Simulation summary

Task: estimate the PBEsol result for AlYSi (P-6m2).
Answer: average DOS within approximately ±0.2 eV of the Fermi level 0.154 states/eV per atom, average band velocity magnitude at EF 4.597 10⁵ m/s, Drude plasma energy ħω_p averaged over directions 2.129 eV, orientationally averaged ρλ figure of merit 61.82 10⁻¹⁶ Ω m² and ρλ perpendicular to the c-axis 62.83 10⁻¹⁶ Ω m²